Computed values

* diamond-cubic Ge (Fd-3m), interstitial H, charge -1: DFT-PBEsol (remark: from a small supercell, whose images affect the defect strongly) dNN(H–Ge) 1.71 Å, 2nd to 4th shortest H–Ge interatomic distance 2.56 Å, distance from H to each of its 5th through 7th closest Ge neighbors 2.83 Å, distance from H to each of its 8th through 10th closest Ge neighbors 2.95 Å